Crystal  Symmetry  System  Functional  Remark  Density of states within about 0.2 eV of the Fermi energy [states/eV per atom]
Ag4CuZn5  P4/mmm  (110) surface, 8.4 Å film  r2SCAN+SOC  doubtful  0.207
HfPdCu  P4/mmm  (110) surface, 7.1 Å film  hybrid DFT (HSE06)  -  0.510
Au3In3Sn2  Pmm2  -  hybrid DFT (HSE06)  -  0.379
rhombohedral MgLaAu4Zn2  R-3m, No. 166  (10-10) slab, 5.1 Å thick  r2SCAN+SOC  -  0.534
W3MoC4  -  (100) film, about 7 Å thick ({11-20} on the underlying hexagonal axes)  DFT (PBEsol)  doubtful  0.375
trigonal TiMo2  P-3m1, No. 164  (10-10) slab, 7.6 Å thick  hybrid DFT (HSE06)  -  0.710
monoclinic Ta5Mo  C2/m, No. 12  (100) slab, 4.9 Å thick  r2SCAN+SOC  -  0.591
tetragonal Al8Si  I4/mmm, No. 139  (101) slab, 10.8 Å thick  DFT (r2SCAN)  doubtful  0.369
tetragonal WAgCu  I4mm, No. 107  (100) slab, 10.9 Å thick  HSE12  -  0.393
orthorhombic Sc5Bi  Cmmm, No. 65  (100) slab, 8.9 Å thick  DFT (LDA)  -  1.802
tetragonal BaAu2GaAl  P4/nmm, No. 129  (100) slab, 6.9 Å thick  HISS  doubtful  0.474
Zr3O  P6322  (11-20) surface, 11.2 Å film  hybrid DFT (HSE06)  -  0.555
tetragonal Sc2TiAs3  I4/mmm, No. 139  -  LDA (VWN)  -  0.448
orthorhombic TiMn2Pt3  Cmmm, No. 65  (010) slab, 5.9 Å thick  DFT (PBEsol)  not the ground state; doubtful  0.747
tetragonal EuCuGa3  I4mm, No. 107  (100) slab, 6.3 Å thick  HISS  not the ground state; doubtful  0.451
MgGa2  P63/mmc  -  hybrid DFT (HSE06)  -  0.218